[hybrid DFT (HSE06)] Ta3Nb3Pt2 (R32): density of states within about 0.4 eV of the Fermi energy = 0.727 states/eV per atom
[DFT-LDA] triclinic B5 Br2 Cu10 In5 Se18 (No. 1), near configuration (remark: doubtful: it includes the strain energy of another functional's geometry): E_int of the pair (< 0 for attraction) = -0.639 eV
[r2SCAN+rVV10] monoclinic Sb2 Sn1 Te4 (No. 12): unit cell dimension a = 7.523 Å, cell parameter along the b axis = 4.344 Å, cell length c = 14.26 Å, mass density = 6.318 g/cc, mean nearest-neighbour distance = 3.064 Å, average distance d_avg from Te to the 3 nearest atoms = 3.074 Å [experimental value: Sb2 Sn1 Te4 (trigonal, R-3m): density 6.493 g/cm³ (calculated from lattice parameters)]
[rVV10] monoclinic ordered HfSe1.4Te0.6 (No. 8), neutral Te_i center, simulation box of 30 atoms: density of states within about 0.4 eV of the Fermi energy = 0.167 states/eV per atom